Computed values

the ordered Mg0.5Zn0.5Se0.75Te0.25(010) surface (#8) (slab thickness = 6.3 Å) was studied in DFT (r2SCAN), where its electron affinity equals 3.20 eV.
the ordered In0.8Ga0.2Te0.6Se0.4(010) surface (#160) (slab thickness = 8.4 Å) was studied in DFT (r2SCAN), where its density of states within about 0.2 eV of the Fermi level equals 0.252 states/eV per atom.